First-principles data

Task: estimate the PBEsol result for a Pt dopant on a Pd site (Pt_Pd) in AlPd [P213] (1 in 16).
Answer: substitution energy -0.32 eV

Task: estimate the r2SCAN result for a Ta dopant on a Ga site (Ta_Ga) in tetragonal GaAgS2 (1 in 10).
Answer: substitution energy 1.52 eV

Task: estimate the r2SCAN result for an As dopant on an Ir site (As_Ir) in pyrite-type IrO2 (1 in 16) (remark: doubtful).
Answer: substitution energy 0.00 eV

Q: What does r2SCAN give for a Sr dopant on a La site (Sr_La) in PdLa2O2 [I4/mmm] (1 in 10) (remark: doubtful: it includes the strain energy of another functional's geometry)?
A: The substitution energy is 1.50 eV.

Task: estimate the r2SCAN result for a Hg dopant on a Tl site (Hg_Tl) (site 1 of 2) in TlRbBr3 [R-3] (1 in 6) (remark: doubtful).
Answer: substitution energy 1.07 eV

Task: estimate the r²SCAN+rVV10 result for a Sb dopant on a Te site (Sb_Te) (site 2 of 2) in Pt2S2SeTe [P3m1] (1 in 6).
Answer: substitution energy 0.03 eV

Task: estimate the PBEsol result for a Be dopant on a Ni site (Be_Ni) (site 1 of 2) in Ni4SrO8 [R-3m] (1 in 8).
Answer: substitution energy -3.18 eV

Task: estimate the r2SCAN result for a Rh dopant on a Cu site (Rh_Cu) in hexagonal β-CuCNS (1 in 8).
Answer: substitution energy 1.86 eV

Q: What does rev-vdW-DF2 give for a Si dopant on a Ge site (Si_Ge) (site 1 of 3) in Nb3Ti3Ge4 [C2] (1 in 12) (remark: doubtful: it includes the strain energy of another functional's geometry)?
A: The substitution energy is -0.37 eV.

Q: What does HSE06 give for a Lu dopant on a La site (Lu_La) (6-fold site) in AgLa3O6 [P2/m] (1 in 12) (remark: doubtful: it includes the strain energy of another functional's geometry)?
A: The substitution energy is 0.22 eV.

Q: What does HSE06 give for a Mo dopant on a Ti site (Mo_Ti) (site 2 of 3) in Pt3Ti4 [R-3] (1 in 16)?
A: The substitution energy is 0.00 eV.

Task: estimate the r²SCAN+rVV10 result for a Pt dopant on a Pb site (Pt_Pb) in beta-PbO2 [P42/mnm] (1 in 8).
Answer: substitution energy 1.31 eV

Task: estimate the r²SCAN+rVV10 result for a Cu dopant on a Ni site (Cu_Ni) in NiFeZr4 [I422] (1 in 4).
Answer: substitution energy 0.69 eV

Task: estimate the SCAN+rVV10 result for Sr substituting for In in InSiTe3 [P-31m] (1 in 6) (remark: doubtful: it includes the strain energy of another functional's geometry).
Answer: substitution energy -1.86 eV

Q: What does r2SCAN give for a Sn dopant on a Ge site (Sn_Ge) in CaGeO3 perovskite [Pnma] (1 in 8)?
A: The substitution energy is 0.21 eV.

Task: estimate the r2SCAN result for a S dopant on an O site (S_O) (site 1 of 2) in SrBa2O3 [Fddd] (1 in 12) (remark: doubtful).
Answer: substitution energy 1.49 eV

Q: What does PBEsol give for a Zn dopant on a Ga site (Zn_Ga) (site 1 of 3) in SnGa4Pd3Ba2 [C222] (1 in 12)?
A: The substitution energy is 0.37 eV.

Task: estimate the r2SCAN result for Pb substituting for Ga in WCr4Ga [F-43m] (1 in 4).
Answer: substitution energy 2.29 eV

Task: estimate the MACE-MPA-0+D3(BJ) (machine-learned potential) result for a Sn dopant on a Ga site (Sn_Ga) (site 5 of 5) in Al2Ga5Sb7 [Cm] (1 in 15).
Answer: substitution energy 0.45 eV

Task: estimate the PBEsol result for Ag substituting for Ca in CaTiSb2 [R3m] (1 in 7).
Answer: substitution energy 2.27 eV

Task: estimate the PBEsol result for Pb substituting for Sb in La3CSb [P63/mmc] (1 in 6).
Answer: substitution energy 0.95 eV

Task: estimate the r²SCAN+rVV10+SOC result for a Pb dopant on an In site (Pb_In) (site 2 of 3) in InTe [C2/m] (1 in 18) (remark: doubtful: it includes the strain energy of another functional's geometry).
Answer: substitution energy 0.99 eV

Task: estimate the HSE06 result for a Pb dopant on a Ni site (Pb_Ni) in NiPdGe [P4/nmm] (1 in 8).
Answer: substitution energy 4.65 eV

Q: What does WC give for Pb substituting for Al in Hf2ZrAl [P4/mmm] (1 in 8) (remark: doubtful: it includes the strain energy of another functional's geometry)?
A: The substitution energy is 0.62 eV.

Q: What does PBEsol give for a Ge dopant on a P site (Ge_P) (site 2 of 2) in Cu3P2O8 [R3] (1 in 4) (remark: not the ground state; doubtful)?
A: The substitution energy is 2.45 eV.

Task: estimate the MACE-MPA-0 (machine-learned potential) result for a Gd dopant on a Mo site (Gd_Mo) in AlB2-type MoB2 (1 in 8).
Answer: substitution energy -1.00 eV

Task: estimate the rVV10 result for a S dopant on a Br site (S_Br) in HfCl2Br2 [P2/c] (1 in 12).
Answer: substitution energy 2.25 eV

Task: estimate the PET-OMAD-S (machine-learned potential) result for a Sr dopant on a Mg site (Sr_Mg) in layered hexagonal MoMgN2 (1 in 8).
Answer: substitution energy 2.26 eV

Task: estimate the LDA result for a Hf dopant on a Mg site (Hf_Mg) in zinc-blende MgSe (1 in 27) (remark: doubtful: it includes the strain energy of another functional's geometry).
Answer: substitution energy 3.24 eV

Q: What does LDA give for Sr substituting for Na (site 2 of 2) in Na2CdSnS4 [I-4] (1 in 8) (remark: doubtful: it includes the strain energy of another functional's geometry)?
A: The substitution energy is -1.00 eV.

Q: What does r²SCAN+D4 give for a Ga dopant on a Zn site (Ga_Zn) in ZnCN2 [I-42d] (1 in 12)?
A: The substitution energy is 1.74 eV.

Task: estimate the LDA result for a Zn dopant on a Mg site (Zn_Mg) in Ga3Y4Mg [P4/mmm] (1 in 4) (remark: doubtful: it includes the strain energy of another functional's geometry).
Answer: substitution energy -0.73 eV